DFT results

Task: estimate the the study of a defect (r2SCAN+rVV10, against HSE06's band edges) result for an Ag atom occupying a Hg lattice site in Hg$_2$BeTe$_3$ (space group Cmc2$_1$).
Answer: defect formation energy at mid-gap under the most favorable growth conditions -0.05 eV and ΔH$_f$ of the defect at E$_F$ = E$_{VBM}$ + E$_g$/2 on its energetically preferred site, in its most favorable growth limit -0.05 eV

Q: What does the study of a defect (r2SCAN+rVV10, against HSE06's band edges) give for the Cl interstitial in MgHgSeS (space group R3m)?
A: The defect formation energy at mid-gap under the most favorable growth conditions is 1.74 eV and the ΔE$_f$ of the interstitial (E$_F$ at mid-gap, μ of the pure element) is 0.08 eV.

Task: estimate the the study of a defect (r2SCAN, against HSE06's band edges) result for a Ti atom occupying a vanadium lattice site in LaV$_3$O$_9$ (space group P2$_1$/m).
Answer: defect formation energy at mid-gap under the most favorable growth conditions 1.78 eV

Q: What does the study of a defect (r2SCAN, against HSE06's band edges) give for a Fe atom occupying an Al lattice site in ZnAlAsSe (space group R3m)?
A: The defect formation energy at mid-gap under the most favorable growth conditions is 0.99 eV.

Q: What does the study of a defect (r2SCAN+rVV10, against HSE06's band edges) give for the H interstitial in C$_4$N$_5$S$_3$ (space group P2$_1$/c)?
A: The defect formation energy at mid-gap under the most favorable growth conditions is 0.23 eV.

Task: estimate the the study of a defect (r2SCAN+rVV10, against HSE06's band edges) result for Ti on Al's site in In7AlAs8 (space group F-43m).
Answer: defect formation energy at mid-gap under the most favorable growth conditions 1.24 eV and ΔH$_f$ of the defect at E$_F$ = E$_{VBM}$ + E$_g$/2 on its energetically preferred site, in its most favorable growth limit 1.24 eV

Task: estimate the the study of a defect (r2SCAN, against HSE06's band edges) result for a Si atom occupying a Ge lattice site in pyrite-type GeN$_2$.
Answer: defect formation energy at mid-gap under the most favorable growth conditions 0.33 eV

Q: What does the study of a defect (r2SCAN, against HSE06's band edges) give for a Cr atom occupying a Ga lattice site in Zn$_2$GaPN$_4$ (space group I-4)?
A: The defect formation energy at mid-gap under the most favorable growth conditions is 1.12 eV and the ΔH$_f$ of the defect at E$_F$ = E$_{VBM}$ + E$_g$/2 on its energetically preferred site, in its most favorable growth limit is 1.12 eV.

Q: What does the study of a defect (r2SCAN, against HSE06's band edges) give for a P atom occupying a S lattice site in AIS (space group Pna2$_1$)?
A: The defect formation energy at mid-gap under the most favorable growth conditions is 1.16 eV.

Task: estimate the the study of a defect (r2SCAN+rVV10, against HSE06's band edges) result for interstitial F in CdSnSb2 (space group I-42d).
Answer: defect formation energy at mid-gap under the most favorable growth conditions 1.02 eV and ΔE$_f$ of the interstitial (E$_F$ at mid-gap, μ of the pure element) -2.68 eV

Q: What does the study of a defect (r2SCAN+rVV10, against HSE06's band edges) give for a vanadium atom occupying a Ge lattice site in Ag$_2$ZnGeTe$_4$ (space group I-4)?
A: The defect formation energy at mid-gap under the most favorable growth conditions is 1.15 eV.

Q: What does the study of a defect (r2SCAN, against HSE06's band edges) give for a Mn atom occupying a Sc lattice site in scandium(III) selenide (space group Fddd)?
A: The defect formation energy at mid-gap under the most favorable growth conditions is 0.25 eV and the ΔH$_f$ of the defect at E$_F$ = E$_{VBM}$ + E$_g$/2 on its energetically preferred site, in its most favorable growth limit is 0.17 eV.

Task: estimate the the study of a defect (r2SCAN, against HSE06's band edges) result for a Ge atom occupying a Pd lattice site in vysotskite (palladium(II) sulfide) (space group P4$_2$/m).
Answer: defect formation energy at mid-gap under the most favorable growth conditions -0.05 eV

Q: What does the study of a defect (r2SCAN, against HSE06's band edges) give for a Ge atom occupying a Te lattice site in Bi$_2$TeO$_6$ (space group Cmce)?
A: The defect formation energy at mid-gap under the most favorable growth conditions is 2.05 eV.

Q: What does the study of a defect (r2SCAN+rVV10, against HSE06's band edges, with one trapped carrier's self-interaction removed) give for a Na atom occupying a Cd lattice site in Mg$_2$Cd$_3$TeS$_4$ (space group I-4m2)?
A: The defect formation energy at mid-gap under the most favorable growth conditions is 0.39 eV.

Task: estimate the the study of a defect (r2SCAN, against HSE06's band edges) result for the F interstitial in K2NiF4-type Ba$_2$ZrO$_4$.
Answer: defect formation energy at mid-gap under the most favorable growth conditions 0.66 eV and ΔE$_f$ of the interstitial (E$_F$ at mid-gap, μ of the pure element) -3.35 eV

Q: What does the study of a defect (r2SCAN, against HSE06's band edges, with one trapped carrier's self-interaction removed) give for a Sb atom occupying a Hf lattice site in Na$_3$LiHf$_2$S$_6$ (space group C2/m)?
A: The defect formation energy at mid-gap under the most favorable growth conditions is 0.26 eV.

Task: estimate the the study of a defect (r2SCAN+rVV10, against HSE06's band edges) result for interstitial H in RhAsTe (space group P213).
Answer: defect formation energy at mid-gap under the most favorable growth conditions 1.44 eV

Task: estimate the the study of a defect (r2SCAN, against HSE06's band edges) result for a Li atom occupying a Mg lattice site in MgB$_9$N (space group R-3m).
Answer: defect formation energy at mid-gap under the most favorable growth conditions -0.66 eV and ΔH$_f$ of the defect at E$_F$ = E$_{VBM}$ + E$_g$/2 on its energetically preferred site, in its most favorable growth limit -0.66 eV

Q: What does the study of a defect (r2SCAN, against HSE06's band edges) give for interstitial F in NiAs-type BaO (space group P63/mmc)?
A: The defect formation energy at mid-gap under the most favorable growth conditions is 1.12 eV and the fluorine interstitial defect formation energy relative to the pure element, with the Fermi level at midgap is -2.96 eV.

Q: What does the study of a defect (r2SCAN, against HSE06's band edges) give for the Cu interstitial in barium digermanate (space group Cmce)?
A: The defect formation energy at mid-gap under the most favorable growth conditions is 2.04 eV and the ΔE$_f$ of the interstitial (E$_F$ at mid-gap, μ of the pure element) is 2.04 eV.

Q: What does the study of a defect (r2SCAN+rVV10, against HSE06's band edges) give for a Sr atom occupying an In lattice site in InGa$_2$As$_3$ (space group Cc)?
A: The defect formation energy at mid-gap under the most favorable growth conditions is 2.48 eV and the ΔH$_f$ of the defect at E$_F$ = E$_{VBM}$ + E$_g$/2 on its energetically preferred site, in its most favorable growth limit is 2.48 eV.

Q: What does the study of a defect (r2SCAN, against HSE06's band edges) give for the Na interstitial in Cd$_4$Se$_3$S (space group Pmn2$_1$)?
A: The defect formation energy at mid-gap under the most favorable growth conditions is -0.31 eV and the ΔE$_f$ of the interstitial (E$_F$ at mid-gap, μ of the pure element) is -1.53 eV.

Q: What does the study of a defect (r2SCAN, against HSE06's band edges) give for the Cu interstitial in Ag$_3$Sn$_2$Ge$_3$P$_6$ (space group I-43m)?
A: The defect formation energy at mid-gap under the most favorable growth conditions is 1.39 eV and the ΔE$_f$ of the interstitial (E$_F$ at mid-gap, μ of the pure element) is 1.06 eV.